| Crystal | Space group | Theory | Remark | Formation energy [eV/atom] |
|---|---|---|---|---|
| ReMoSe4 | P-6m2 | LDA | doubtful | -0.43 |
| ScInN2 | C2/m | PBEsol | - | -0.90 |
| Pt2Ti2SiGe | P-4m2 | PBE | - | -0.92 |
| NbGaS4 | R-3m | PBE | doubtful: it includes the strain energy of another functional's geometry | -0.40 |